Computed values

barium nickel tetrafluoride (Cmc2₁), geometry optimized at the r²SCAN+rVV10 level by HSE06 (remark: on the structure from r²SCAN+rVV10, of the electrons alone, at long wavelengths) → refractive index 1.56, linear birefringence 0.0386